Relaxed structures from a DFT study of these cases:
- a 2-atom Ni cluster on bare wurtzite ZnO(10-10)
- a single Ni adatom on bare wurtzite ZnO(10-10)
- a 3-atom Ni cluster on bare wurtzite ZnO(10-10)
- a 4-atom Ni cluster on bare wurtzite ZnO(10-10)
- a 5-atom Ni cluster on bare wurtzite ZnO(10-10)
- a 6-atom Ni cluster on bare wurtzite ZnO(10-10)

They can include metastable forms and reference structures, such as a clean host or a free molecule. Learned potentials proposed many of the starting structures, and made any amorphous part.

A slab (Ni4O64Zn64, net moment 2.3 μB), relaxed in rev-vdW-DF2 with the first 64 atoms held:
132
Lattice="12.9027 0 0 0 10.3924 0 0 0 27.8" pbc="T T F"
O 1.607 1.972 2
O 4.833 1.972 2
O 8.059 1.972 2
O 11.284 1.972 2
O 1.607 7.168 2
O 4.833 7.168 2
O 8.059 7.168 2
O 11.284 7.168 2
Zn 1.607 0.163 2.344
Zn 4.833 0.163 2.344
Zn 8.059 0.163 2.344
Zn 11.284 0.163 2.344
Zn 1.607 5.359 2.344
Zn 4.833 5.359 2.344
Zn 8.059 5.359 2.344
Zn 11.284 5.359 2.344
Zn 3.22 2.578 2.815
Zn 6.446 2.578 2.815
Zn 9.671 2.578 2.815
Zn 12.897 2.578 2.815
Zn 3.22 7.774 2.815
Zn 6.446 7.774 2.815
Zn 9.671 7.774 2.815
Zn 12.897 7.774 2.815
O 3.22 4.541 2.964
O 6.446 4.541 2.964
O 9.671 4.541 2.964
O 12.897 4.541 2.964
O 3.22 9.737 2.964
O 6.446 9.737 2.964
O 9.671 9.737 2.964
O 12.897 9.737 2.964
O 3.22 1.941 4.765
O 6.446 1.941 4.765
O 9.671 1.941 4.765
O 12.897 1.941 4.765
O 3.22 7.137 4.765
O 6.446 7.137 4.765
O 9.671 7.137 4.765
O 12.897 7.137 4.765
Zn 3.22 5.179 4.878
Zn 6.446 5.179 4.878
Zn 9.671 5.179 4.878
Zn 12.897 5.179 4.878
Zn 3.22 10.376 4.878
Zn 6.446 10.376 4.878
Zn 9.671 10.376 4.878
Zn 12.897 10.376 4.878
Zn 1.607 2.556 5.675
Zn 4.833 2.556 5.675
Zn 8.059 2.556 5.675
Zn 11.284 2.556 5.675
Zn 1.607 7.752 5.675
Zn 4.833 7.752 5.675
Zn 8.059 7.752 5.675
Zn 11.284 7.752 5.675
O 1.607 4.53 5.758
O 4.833 4.53 5.758
O 8.059 4.53 5.758
O 11.284 4.53 5.758
O 1.607 9.726 5.758
O 4.833 9.726 5.758
O 8.059 9.726 5.758
O 11.284 9.726 5.758
O 1.59 1.942 7.607
O 4.85 1.942 7.607
O 8.035 1.927 7.558
O 11.307 1.927 7.558
Zn 8.009 5.167 7.634
Zn 11.334 5.167 7.634
O 1.604 7.121 7.596
O 4.836 7.121 7.597
O 8.046 7.15 7.594
O 11.297 7.15 7.594
Zn 1.604 5.127 7.688
Zn 4.836 5.127 7.688
Zn 1.607 10.347 7.669
Zn 4.833 10.347 7.669
Zn 8.05 10.347 7.655
Zn 11.293 10.347 7.655
Zn 9.671 2.598 8.424
Zn 3.22 2.551 8.523
O 9.671 4.579 8.501
Zn 0.005 7.746 8.54
Zn 6.436 7.747 8.54
Zn 3.22 7.757 8.515
Zn 9.671 7.751 8.496
Zn 6.476 2.574 8.555
Zn 12.867 2.574 8.555
O 3.22 4.528 8.645
O 3.22 9.736 8.635
O 6.454 9.728 8.647
O 9.671 9.719 8.622
O 12.889 9.728 8.646
O 6.461 4.554 8.677
O 12.882 4.554 8.677
O 9.671 1.985 10.248
Zn 9.671 5.132 10.365
Zn 9.672 0.051 10.465
O 3.22 1.927 10.476
O 6.484 1.967 10.48
O 12.858 1.967 10.48
O 3.22 7.113 10.455
O 6.469 7.095 10.488
O 9.672 7.14 10.456
O 12.875 7.095 10.488
Zn 0.056 0 10.552
Zn 6.385 0 10.554
Zn 3.22 5.134 10.617
Zn 3.22 10.34 10.614
Zn 6.511 5.095 10.663
Zn 12.831 5.094 10.663
Zn 1.595 2.734 11.141
Zn 4.844 2.734 11.142
Zn 1.604 7.904 11.137
Zn 4.837 7.904 11.137
Zn 8.062 7.875 11.191
Zn 11.282 7.875 11.19
Zn 8.134 2.516 11.46
Zn 11.208 2.513 11.46
O 8.196 4.531 11.526
O 11.146 4.529 11.525
O 1.584 4.564 11.486
O 4.855 4.565 11.486
O 1.6 9.734 11.478
O 4.841 9.734 11.478
O 8.034 9.743 11.506
O 11.309 9.743 11.505
Ni 8.55 0.585 12.824
Ni 10.801 0.583 12.827
Ni 9.672 3.884 12.764
Ni 9.675 2.095 14.108

A slab (Ni4O64Zn64, net moment 3.8 μB), relaxed in PBEsol with the first 64 atoms held:
132
Lattice="12.9027 0 0 0 10.3924 0 0 0 27.8" pbc="T T F"
O 1.607 1.972 2
O 4.833 1.972 2
O 8.059 1.972 2
O 11.284 1.972 2
O 1.607 7.168 2
O 4.833 7.168 2
O 8.059 7.168 2
O 11.284 7.168 2
Zn 1.607 0.163 2.344
Zn 4.833 0.163 2.344
Zn 8.059 0.163 2.344
Zn 11.284 0.163 2.344
Zn 1.607 5.359 2.344
Zn 4.833 5.359 2.344
Zn 8.059 5.359 2.344
Zn 11.284 5.359 2.344
Zn 3.22 2.578 2.815
Zn 6.446 2.578 2.815
Zn 9.671 2.578 2.815
Zn 12.897 2.578 2.815
Zn 3.22 7.774 2.815
Zn 6.446 7.774 2.815
Zn 9.671 7.774 2.815
Zn 12.897 7.774 2.815
O 3.22 4.541 2.964
O 6.446 4.541 2.964
O 9.671 4.541 2.964
O 12.897 4.541 2.964
O 3.22 9.737 2.964
O 6.446 9.737 2.964
O 9.671 9.737 2.964
O 12.897 9.737 2.964
O 3.22 1.941 4.765
O 6.446 1.941 4.765
O 9.671 1.941 4.765
O 12.897 1.941 4.765
O 3.22 7.137 4.765
O 6.446 7.137 4.765
O 9.671 7.137 4.765
O 12.897 7.137 4.765
Zn 3.22 5.179 4.878
Zn 6.446 5.179 4.878
Zn 9.671 5.179 4.878
Zn 12.897 5.179 4.878
Zn 3.22 10.376 4.878
Zn 6.446 10.376 4.878
Zn 9.671 10.376 4.878
Zn 12.897 10.376 4.878
Zn 1.607 2.556 5.675
Zn 4.833 2.556 5.675
Zn 8.059 2.556 5.675
Zn 11.284 2.556 5.675
Zn 1.607 7.752 5.675
Zn 4.833 7.752 5.675
Zn 8.059 7.752 5.675
Zn 11.284 7.752 5.675
O 1.607 4.53 5.758
O 4.833 4.53 5.758
O 8.059 4.53 5.758
O 11.284 4.53 5.758
O 1.607 9.726 5.758
O 4.833 9.726 5.758
O 8.059 9.726 5.758
O 11.284 9.726 5.758
O 1.601 1.93 7.546
O 4.839 1.93 7.546
O 8.038 1.939 7.583
O 11.305 1.939 7.583
Zn 8.06 5.142 7.649
Zn 11.282 5.142 7.649
Zn 1.585 5.16 7.633
Zn 4.855 5.16 7.633
O 1.596 7.14 7.569
O 4.844 7.14 7.569
O 8.061 7.127 7.568
O 11.282 7.127 7.568
Zn 1.609 10.361 7.63
Zn 4.831 10.361 7.63
Zn 8.058 10.36 7.641
Zn 11.285 10.36 7.641
Zn 3.22 2.65 8.4
Zn 9.671 7.782 8.448
Zn 0.031 2.588 8.498
Zn 6.409 2.588 8.498
Zn 9.671 2.565 8.456
O 3.22 4.606 8.535
Zn 3.22 7.717 8.458
Zn 6.456 7.76 8.462
Zn 12.887 7.76 8.462
O 6.447 4.55 8.577
O 9.671 4.528 8.567
O 12.896 4.55 8.577
O 0.007 9.729 8.58
O 3.22 9.687 8.566
O 6.433 9.729 8.579
O 9.671 9.745 8.579
O 3.22 1.965 10.2
Zn 3.22 0.051 10.367
O 9.671 1.935 10.392
O 0.029 1.959 10.408
O 6.411 1.959 10.408
O 0 7.114 10.393
O 3.22 7.125 10.417
O 6.439 7.115 10.393
O 9.671 7.125 10.363
Zn 6.534 0.02 10.458
Zn 12.809 0.02 10.459
Zn 0.034 5.11 10.542
Zn 3.22 5.082 10.5
Zn 6.406 5.111 10.542
Zn 9.671 5.157 10.513
Zn 9.671 10.365 10.54
Zn 8.045 2.778 10.975
Zn 11.298 2.777 10.975
Zn 1.6 7.904 11.002
Zn 4.84 7.905 11.003
Zn 8.064 7.936 10.982
Zn 11.279 7.936 10.982
Zn 1.68 2.597 11.332
Zn 4.76 2.597 11.332
O 1.631 4.496 11.364
O 4.809 4.496 11.364
O 8.056 4.584 11.351
O 11.287 4.584 11.352
O 8.059 9.741 11.374
O 11.284 9.741 11.374
O 1.562 9.76 11.376
O 4.878 9.76 11.377
Ni 2.106 0.507 12.735
Ni 4.335 0.508 12.735
Ni 3.22 2.479 13.273
Ni 3.22 0.792 14.678

A slab (Ni4O64Zn64, net moment 4 μB), relaxed in rev-vdW-DF2 with the first 64 atoms held:
132
Lattice="12.9027 0 0 0 10.3924 0 0 0 27.8" pbc="T T F"
O 1.607 1.972 2
O 4.833 1.972 2
O 8.059 1.972 2
O 11.284 1.972 2
O 1.607 7.168 2
O 4.833 7.168 2
O 8.059 7.168 2
O 11.284 7.168 2
Zn 1.607 0.163 2.344
Zn 4.833 0.163 2.344
Zn 8.059 0.163 2.344
Zn 11.284 0.163 2.344
Zn 1.607 5.359 2.344
Zn 4.833 5.359 2.344
Zn 8.059 5.359 2.344
Zn 11.284 5.359 2.344
Zn 3.22 2.578 2.815
Zn 6.446 2.578 2.815
Zn 9.671 2.578 2.815
Zn 12.897 2.578 2.815
Zn 3.22 7.774 2.815
Zn 6.446 7.774 2.815
Zn 9.671 7.774 2.815
Zn 12.897 7.774 2.815
O 3.22 4.541 2.964
O 6.446 4.541 2.964
O 9.671 4.541 2.964
O 12.897 4.541 2.964
O 3.22 9.737 2.964
O 6.446 9.737 2.964
O 9.671 9.737 2.964
O 12.897 9.737 2.964
O 3.22 1.941 4.765
O 6.446 1.941 4.765
O 9.671 1.941 4.765
O 12.897 1.941 4.765
O 3.22 7.137 4.765
O 6.446 7.137 4.765
O 9.671 7.137 4.765
O 12.897 7.137 4.765
Zn 3.22 5.179 4.878
Zn 6.446 5.179 4.878
Zn 9.671 5.179 4.878
Zn 12.897 5.179 4.878
Zn 3.22 10.376 4.878
Zn 6.446 10.376 4.878
Zn 9.671 10.376 4.878
Zn 12.897 10.376 4.878
Zn 1.607 2.556 5.675
Zn 4.833 2.556 5.675
Zn 8.059 2.556 5.675
Zn 11.284 2.556 5.675
Zn 1.607 7.752 5.675
Zn 4.833 7.752 5.675
Zn 8.059 7.752 5.675
Zn 11.284 7.752 5.675
O 1.607 4.53 5.758
O 4.833 4.53 5.758
O 8.059 4.53 5.758
O 11.284 4.53 5.758
O 1.607 9.726 5.758
O 4.833 9.726 5.758
O 8.059 9.726 5.758
O 11.284 9.726 5.758
O 1.602 1.934 7.571
O 4.838 1.934 7.571
O 8.037 1.944 7.608
O 11.305 1.944 7.608
O 1.594 7.138 7.588
O 4.846 7.138 7.588
O 8.062 7.13 7.589
O 11.281 7.13 7.589
Zn 1.585 5.147 7.658
Zn 4.855 5.147 7.658
Zn 8.062 5.134 7.672
Zn 11.281 5.134 7.672
Zn 1.605 10.354 7.651
Zn 4.835 10.354 7.651
Zn 8.061 10.354 7.666
Zn 11.281 10.354 7.666
Zn 3.22 2.626 8.479
Zn 9.671 2.556 8.519
Zn 3.22 7.703 8.509
Zn 6.456 7.75 8.517
Zn 9.671 7.772 8.508
Zn 12.887 7.75 8.517
Zn 0.033 2.572 8.567
Zn 6.407 2.572 8.566
O 6.449 4.548 8.63
O 9.671 4.532 8.626
O 12.894 4.548 8.63
O 3.22 4.598 8.589
O 0.004 9.732 8.633
O 3.22 9.685 8.602
O 6.436 9.732 8.633
O 9.671 9.747 8.641
O 3.22 1.956 10.301
Zn 3.22 0.029 10.422
O 9.671 7.128 10.44
Zn 6.525 0.009 10.531
Zn 12.817 0.009 10.531
O 9.671 1.939 10.471
O 0.045 1.961 10.497
O 6.395 1.961 10.497
O 3.22 7.122 10.48
O 6.447 7.115 10.461
O 12.896 7.115 10.461
Zn 0.025 5.098 10.61
Zn 3.22 5.067 10.569
Zn 6.415 5.099 10.61
Zn 9.671 5.146 10.59
Zn 9.671 10.358 10.623
Zn 8.036 2.751 11.128
Zn 11.306 2.751 11.128
Zn 1.598 7.862 11.146
Zn 4.842 7.862 11.146
Zn 8.065 7.919 11.131
Zn 11.278 7.919 11.131
Zn 1.7 2.598 11.485
Zn 4.74 2.599 11.486
O 1.625 4.511 11.467
O 4.815 4.511 11.467
O 8.059 4.578 11.469
O 11.284 4.578 11.469
O 1.577 9.744 11.465
O 4.864 9.743 11.465
O 8.051 9.745 11.489
O 11.291 9.745 11.488
Ni 2.093 0.456 12.888
Ni 4.348 0.457 12.888
Ni 3.22 2.417 13.512
Ni 3.222 0.64 14.868

A slab (Ni5O64Zn64, net moment 5.9 μB), relaxed in r2SCAN+rVV10 with the first 64 atoms held:
133
Lattice="12.9027 0 0 0 10.3924 0 0 0 27.8" pbc="T T F"
O 1.607 1.972 2
O 4.833 1.972 2
O 8.059 1.972 2
O 11.284 1.972 2
O 1.607 7.168 2
O 4.833 7.168 2
O 8.059 7.168 2
O 11.284 7.168 2
Zn 1.607 0.163 2.344
Zn 4.833 0.163 2.344
Zn 8.059 0.163 2.344
Zn 11.284 0.163 2.344
Zn 1.607 5.359 2.344
Zn 4.833 5.359 2.344
Zn 8.059 5.359 2.344
Zn 11.284 5.359 2.344
Zn 3.22 2.578 2.815
Zn 6.446 2.578 2.815
Zn 9.671 2.578 2.815
Zn 12.897 2.578 2.815
Zn 3.22 7.774 2.815
Zn 6.446 7.774 2.815
Zn 9.671 7.774 2.815
Zn 12.897 7.774 2.815
O 3.22 4.541 2.964
O 6.446 4.541 2.964
O 9.671 4.541 2.964
O 12.897 4.541 2.964
O 3.22 9.737 2.964
O 6.446 9.737 2.964
O 9.671 9.737 2.964
O 12.897 9.737 2.964
O 3.22 1.941 4.765
O 6.446 1.941 4.765
O 9.671 1.941 4.765
O 12.897 1.941 4.765
O 3.22 7.137 4.765
O 6.446 7.137 4.765
O 9.671 7.137 4.765
O 12.897 7.137 4.765
Zn 3.22 5.179 4.878
Zn 6.446 5.179 4.878
Zn 9.671 5.179 4.878
Zn 12.897 5.179 4.878
Zn 3.22 10.376 4.878
Zn 6.446 10.376 4.878
Zn 9.671 10.376 4.878
Zn 12.897 10.376 4.878
Zn 1.607 2.556 5.675
Zn 4.833 2.556 5.675
Zn 8.059 2.556 5.675
Zn 11.284 2.556 5.675
Zn 1.607 7.752 5.675
Zn 4.833 7.752 5.675
Zn 8.059 7.752 5.675
Zn 11.284 7.752 5.675
O 1.607 4.53 5.758
O 4.833 4.53 5.758
O 8.059 4.53 5.758
O 11.284 4.53 5.758
O 1.607 9.726 5.758
O 4.833 9.726 5.758
O 8.059 9.726 5.758
O 11.284 9.726 5.758
O 1.606 1.933 7.545
O 4.836 1.933 7.544
O 8.041 1.945 7.583
O 11.303 1.946 7.584
Zn 8.071 5.144 7.638
Zn 11.27 5.144 7.637
Zn 1.585 5.165 7.616
Zn 4.856 5.165 7.617
O 1.597 7.139 7.566
O 4.843 7.14 7.567
O 8.061 7.125 7.566
O 11.282 7.126 7.566
Zn 1.607 10.365 7.624
Zn 4.834 10.365 7.624
Zn 8.061 10.365 7.639
Zn 11.283 10.365 7.639
Zn 3.221 2.613 8.428
Zn 3.22 7.745 8.436
Zn 6.457 7.777 8.446
Zn 9.671 7.778 8.447
Zn 12.886 7.779 8.446
Zn 0.033 2.572 8.502
Zn 6.408 2.573 8.501
Zn 9.671 2.568 8.463
O 12.895 4.543 8.546
O 3.22 4.581 8.505
O 6.447 4.543 8.55
O 9.671 4.533 8.575
O 0.005 9.739 8.57
O 3.22 9.704 8.551
O 6.435 9.737 8.568
O 9.672 9.741 8.571
O 3.224 1.981 10.241
Zn 3.22 0.052 10.37
O 9.672 1.942 10.394
O 0.049 1.964 10.406
O 6.393 1.965 10.403
Zn 3.22 5.088 10.401
Zn 12.845 5.139 10.45
O 3.22 7.1 10.372
O 6.449 7.124 10.372
O 9.671 7.122 10.365
O 12.895 7.125 10.371
Zn 6.491 0.015 10.46
Zn 12.852 0.014 10.463
Zn 6.493 5.137 10.455
Zn 9.669 5.149 10.522
Zn 9.672 10.37 10.521
Zn 8.034 2.731 11.018
Zn 11.31 2.732 11.016
Zn 1.609 7.875 11.01
Zn 4.831 7.871 11.009
Zn 8.068 7.945 10.987
Zn 11.276 7.944 10.988
O 1.577 4.523 11.268
O 4.86 4.525 11.281
O 4.842 9.728 11.342
O 8.048 9.755 11.342
O 11.295 9.755 11.343
Zn 1.672 2.491 11.44
Zn 4.774 2.489 11.446
O 8.058 4.553 11.358
O 11.282 4.553 11.356
O 1.598 9.734 11.352
Ni 2.098 0.406 12.871
Ni 4.353 0.4 12.868
Ni 2.078 4.444 13.079
Ni 4.334 4.456 13.081
Ni 3.223 2.39 13.287

A slab (Ni5O64Zn64, net moment 4.9 μB), relaxed in r2SCAN+rVV10 with the first 64 atoms held:
133
Lattice="12.9027 0 0 0 10.3924 0 0 0 27.8" pbc="T T F"
O 1.607 1.972 2
O 4.833 1.972 2
O 8.059 1.972 2
O 11.284 1.972 2
O 1.607 7.168 2
O 4.833 7.168 2
O 8.059 7.168 2
O 11.284 7.168 2
Zn 1.607 0.163 2.344
Zn 4.833 0.163 2.344
Zn 8.059 0.163 2.344
Zn 11.284 0.163 2.344
Zn 1.607 5.359 2.344
Zn 4.833 5.359 2.344
Zn 8.059 5.359 2.344
Zn 11.284 5.359 2.344
Zn 3.22 2.578 2.815
Zn 6.446 2.578 2.815
Zn 9.671 2.578 2.815
Zn 12.897 2.578 2.815
Zn 3.22 7.774 2.815
Zn 6.446 7.774 2.815
Zn 9.671 7.774 2.815
Zn 12.897 7.774 2.815
O 3.22 4.541 2.964
O 6.446 4.541 2.964
O 9.671 4.541 2.964
O 12.897 4.541 2.964
O 3.22 9.737 2.964
O 6.446 9.737 2.964
O 9.671 9.737 2.964
O 12.897 9.737 2.964
O 3.22 1.941 4.765
O 6.446 1.941 4.765
O 9.671 1.941 4.765
O 12.897 1.941 4.765
O 3.22 7.137 4.765
O 6.446 7.137 4.765
O 9.671 7.137 4.765
O 12.897 7.137 4.765
Zn 3.22 5.179 4.878
Zn 6.446 5.179 4.878
Zn 9.671 5.179 4.878
Zn 12.897 5.179 4.878
Zn 3.22 10.376 4.878
Zn 6.446 10.376 4.878
Zn 9.671 10.376 4.878
Zn 12.897 10.376 4.878
Zn 1.607 2.556 5.675
Zn 4.833 2.556 5.675
Zn 8.059 2.556 5.675
Zn 11.284 2.556 5.675
Zn 1.607 7.752 5.675
Zn 4.833 7.752 5.675
Zn 8.059 7.752 5.675
Zn 11.284 7.752 5.675
O 1.607 4.53 5.758
O 4.833 4.53 5.758
O 8.059 4.53 5.758
O 11.284 4.53 5.758
O 1.607 9.726 5.758
O 4.833 9.726 5.758
O 8.059 9.726 5.758
O 11.284 9.726 5.758
O 8.043 1.938 7.554
O 11.301 1.939 7.555
O 1.577 1.955 7.603
O 4.863 1.955 7.603
Zn 7.998 5.176 7.594
Zn 11.345 5.177 7.594
O 1.61 7.12 7.569
O 4.831 7.119 7.569
O 8.039 7.149 7.571
O 11.304 7.149 7.571
Zn 1.614 10.371 7.632
Zn 4.827 10.371 7.632
Zn 8.038 10.372 7.612
Zn 11.305 10.372 7.612
Zn 1.606 5.135 7.656
Zn 4.833 5.135 7.655
Zn 9.672 2.592 8.417
O 9.671 4.558 8.39
Zn 3.22 7.777 8.447
Zn 9.672 7.787 8.387
Zn 3.22 2.573 8.464
Zn 6.491 2.588 8.532
Zn 12.853 2.59 8.532
Zn 0.017 7.775 8.458
Zn 6.423 7.776 8.458
O 9.672 9.735 8.522
O 3.22 4.536 8.586
O 6.459 4.555 8.611
O 12.883 4.556 8.613
O 3.22 9.744 8.573
O 6.448 9.743 8.575
O 12.895 9.743 8.574
Zn 9.674 5.181 10.183
Zn 9.668 0.068 10.329
O 9.672 1.992 10.252
O 9.672 7.163 10.334
Zn 0.074 0.059 10.439
Zn 6.369 0.058 10.442
O 3.22 1.95 10.406
O 3.22 7.129 10.372
O 6.446 7.108 10.389
O 12.895 7.11 10.391
O 6.543 2.011 10.477
O 12.802 2.011 10.477
Zn 3.22 5.157 10.528
Zn 3.221 10.372 10.518
Zn 6.494 5.119 10.551
Zn 12.848 5.121 10.553
Zn 1.588 2.752 11.022
Zn 4.853 2.75 11.019
Zn 1.611 7.943 10.992
Zn 4.829 7.943 10.992
Zn 8.048 7.898 10.974
Zn 11.293 7.9 10.977
O 1.597 9.76 11.343
O 4.845 9.759 11.344
O 8.027 9.756 11.289
O 11.316 9.76 11.281
O 1.583 4.574 11.356
O 4.855 4.572 11.355
O 8.204 4.584 11.356
O 11.139 4.582 11.363
Zn 8.181 2.55 11.482
Zn 11.161 2.553 11.476
Ni 9.668 4.348 12.618
Ni 8.542 0.279 12.832
Ni 10.8 0.275 12.824
Ni 9.675 2.2 13.501
Ni 9.686 0.386 14.763

A slab (Ni5O64Zn64, net moment 3.7 μB), relaxed in r2SCAN+rVV10 with the first 64 atoms held:
133
Lattice="12.9027 0 0 0 10.3924 0 0 0 27.8" pbc="T T F"
O 1.607 1.972 2
O 4.833 1.972 2
O 8.059 1.972 2
O 11.284 1.972 2
O 1.607 7.168 2
O 4.833 7.168 2
O 8.059 7.168 2
O 11.284 7.168 2
Zn 1.607 0.163 2.344
Zn 4.833 0.163 2.344
Zn 8.059 0.163 2.344
Zn 11.284 0.163 2.344
Zn 1.607 5.359 2.344
Zn 4.833 5.359 2.344
Zn 8.059 5.359 2.344
Zn 11.284 5.359 2.344
Zn 3.22 2.578 2.815
Zn 6.446 2.578 2.815
Zn 9.671 2.578 2.815
Zn 12.897 2.578 2.815
Zn 3.22 7.774 2.815
Zn 6.446 7.774 2.815
Zn 9.671 7.774 2.815
Zn 12.897 7.774 2.815
O 3.22 4.541 2.964
O 6.446 4.541 2.964
O 9.671 4.541 2.964
O 12.897 4.541 2.964
O 3.22 9.737 2.964
O 6.446 9.737 2.964
O 9.671 9.737 2.964
O 12.897 9.737 2.964
O 3.22 1.941 4.765
O 6.446 1.941 4.765
O 9.671 1.941 4.765
O 12.897 1.941 4.765
O 3.22 7.137 4.765
O 6.446 7.137 4.765
O 9.671 7.137 4.765
O 12.897 7.137 4.765
Zn 3.22 5.179 4.878
Zn 6.446 5.179 4.878
Zn 9.671 5.179 4.878
Zn 12.897 5.179 4.878
Zn 3.22 10.376 4.878
Zn 6.446 10.376 4.878
Zn 9.671 10.376 4.878
Zn 12.897 10.376 4.878
Zn 1.607 2.556 5.675
Zn 4.833 2.556 5.675
Zn 8.059 2.556 5.675
Zn 11.284 2.556 5.675
Zn 1.607 7.752 5.675
Zn 4.833 7.752 5.675
Zn 8.059 7.752 5.675
Zn 11.284 7.752 5.675
O 1.607 4.53 5.758
O 4.833 4.53 5.758
O 8.059 4.53 5.758
O 11.284 4.53 5.758
O 1.607 9.726 5.758
O 4.833 9.726 5.758
O 8.059 9.726 5.758
O 11.284 9.726 5.758
O 1.631 1.923 7.526
O 4.845 1.918 7.55
O 8.045 1.917 7.549
O 11.263 1.924 7.528
Zn 4.837 5.146 7.649
Zn 8.055 5.147 7.649
Zn 1.621 5.177 7.628
Zn 11.271 5.176 7.628
O 1.605 7.141 7.577
O 4.827 7.125 7.579
O 8.066 7.125 7.58
O 11.287 7.141 7.576
Zn 1.604 10.344 7.631
Zn 4.829 10.336 7.644
Zn 8.062 10.336 7.643
Zn 11.289 10.345 7.631
Zn 12.9 2.69 8.256
Zn 3.233 2.609 8.39
Zn 9.657 2.609 8.386
Zn 6.446 7.776 8.45
Zn 6.445 2.548 8.46
Zn 3.217 7.747 8.48
Zn 9.676 7.746 8.48
Zn 12.897 7.707 8.502
O 6.446 4.515 8.574
O 3.205 4.566 8.604
O 9.687 4.566 8.604
O 12.897 4.63 8.602
O 3.202 9.711 8.583
O 6.446 9.735 8.583
O 9.691 9.711 8.582
O 12.898 9.675 8.573
O -0.001 1.947 10.03
O 3.298 1.929 10.254
O 9.591 1.928 10.252
Zn 0.001 0.033 10.379
O 6.445 1.923 10.391
O 3.154 7.138 10.435
O 6.447 7.118 10.367
O 9.741 7.14 10.438
Zn 6.446 5.155 10.513
O 12.893 7.16 10.496
Zn 6.446 10.346 10.541
Zn 3.302 10.379 10.465
Zn 9.59 10.379 10.463
Zn 3.18 5.147 10.553
Zn 9.712 5.149 10.553
Zn 12.897 5.138 10.553
Zn 11.288 2.483 10.933
Zn 1.606 2.478 10.967
Zn 4.84 2.778 10.988
Zn 8.049 2.778 10.988
Zn 4.829 7.896 11.01
Zn 8.064 7.897 11.01
Zn 1.6 8.018 11.1
Zn 11.29 8.039 11.091
O 4.819 4.585 11.357
O 8.074 4.585 11.358
O 4.831 9.711 11.367
O 8.062 9.712 11.367
O 1.591 4.444 11.455
O 11.3 4.43 11.452
O 1.618 9.885 11.45
O 11.28 9.908 11.453
Ni 1.13 0.848 12.753
Ni 11.78 0.876 12.765
Ni 1.104 3.398 13.008
Ni 11.792 3.37 13.002
Ni 12.897 1.977 14.427

A slab (Ni5O64Zn64, net moment 2.2 μB), relaxed in r2SCAN+rVV10 with the first 64 atoms held:
133
Lattice="12.9027 0 0 0 10.3924 0 0 0 27.8" pbc="T T F"
O 1.607 1.972 2
O 4.833 1.972 2
O 8.059 1.972 2
O 11.284 1.972 2
O 1.607 7.168 2
O 4.833 7.168 2
O 8.059 7.168 2
O 11.284 7.168 2
Zn 1.607 0.163 2.344
Zn 4.833 0.163 2.344
Zn 8.059 0.163 2.344
Zn 11.284 0.163 2.344
Zn 1.607 5.359 2.344
Zn 4.833 5.359 2.344
Zn 8.059 5.359 2.344
Zn 11.284 5.359 2.344
Zn 3.22 2.578 2.815
Zn 6.446 2.578 2.815
Zn 9.671 2.578 2.815
Zn 12.897 2.578 2.815
Zn 3.22 7.774 2.815
Zn 6.446 7.774 2.815
Zn 9.671 7.774 2.815
Zn 12.897 7.774 2.815
O 3.22 4.541 2.964
O 6.446 4.541 2.964
O 9.671 4.541 2.964
O 12.897 4.541 2.964
O 3.22 9.737 2.964
O 6.446 9.737 2.964
O 9.671 9.737 2.964
O 12.897 9.737 2.964
O 3.22 1.941 4.765
O 6.446 1.941 4.765
O 9.671 1.941 4.765
O 12.897 1.941 4.765
O 3.22 7.137 4.765
O 6.446 7.137 4.765
O 9.671 7.137 4.765
O 12.897 7.137 4.765
Zn 3.22 5.179 4.878
Zn 6.446 5.179 4.878
Zn 9.671 5.179 4.878
Zn 12.897 5.179 4.878
Zn 3.22 10.376 4.878
Zn 6.446 10.376 4.878
Zn 9.671 10.376 4.878
Zn 12.897 10.376 4.878
Zn 1.607 2.556 5.675
Zn 4.833 2.556 5.675
Zn 8.059 2.556 5.675
Zn 11.284 2.556 5.675
Zn 1.607 7.752 5.675
Zn 4.833 7.752 5.675
Zn 8.059 7.752 5.675
Zn 11.284 7.752 5.675
O 1.607 4.53 5.758
O 4.833 4.53 5.758
O 8.059 4.53 5.758
O 11.284 4.53 5.758
O 1.607 9.726 5.758
O 4.833 9.726 5.758
O 8.059 9.726 5.758
O 11.284 9.726 5.758
O 1.602 1.942 7.546
O 4.853 1.924 7.517
O 1.596 7.119 7.547
O 8.066 7.105 7.546
O 8.031 1.941 7.577
O 11.264 1.917 7.555
Zn 1.614 5.156 7.635
Zn 4.855 5.156 7.633
Zn 11.281 5.151 7.65
O 4.836 7.12 7.554
O 11.295 7.127 7.575
Zn 11.291 10.333 7.648
Zn 1.603 10.365 7.627
Zn 4.83 10.358 7.621
Zn 8.065 10.361 7.639
Zn 8.042 5.129 7.654
Zn 3.253 2.624 8.363
Zn 12.882 2.606 8.393
Zn 3.218 7.731 8.44
Zn 6.452 7.784 8.42
Zn 9.665 7.755 8.444
Zn 6.402 2.542 8.514
Zn 9.652 2.564 8.455
Zn 0.008 7.74 8.474
O 3.215 9.692 8.524
O 6.435 9.743 8.548
O 6.423 4.514 8.609
O 9.67 4.526 8.564
O 0.012 4.562 8.59
O 3.237 4.578 8.601
O 0.018 9.71 8.584
O 9.671 9.721 8.569
O 3.31 1.854 10.121
O 12.825 1.926 10.262
O 3.08 7.174 10.334
O 6.546 7.15 10.274
O 6.362 1.863 10.378
O 9.647 1.929 10.378
O 0.042 7.128 10.427
O 9.683 7.094 10.362
Zn 3.296 10.289 10.379
Zn 0.029 5.139 10.541
Zn 9.65 5.126 10.519
Zn 3.191 5.17 10.495
Zn 6.485 5.172 10.501
Zn 6.447 10.28 10.477
Zn 9.678 10.36 10.515
Zn 12.838 10.377 10.475
Zn 1.642 2.423 10.939
Zn 7.972 2.661 10.999
Zn 11.26 2.766 10.973
Zn 11.283 7.9 10.989
Zn 8.097 7.967 10.977
Zn 1.585 8.066 11.06
Zn 4.84 7.482 11.19
O 8.042 4.481 11.335
O 11.297 4.572 11.341
O 4.857 9.41 11.324
O 11.288 9.715 11.341
O 1.636 4.4 11.379
O 8.061 9.77 11.362
Zn 4.729 2.207 11.485
O 1.615 9.917 11.468
O 4.848 5.502 11.578
Ni 4.457 0.166 12.714
Ni 2.3 0.887 12.732
Ni 4.547 4.129 12.739
Ni 2.389 3.435 12.881
Ni 4.008 2.135 13.904
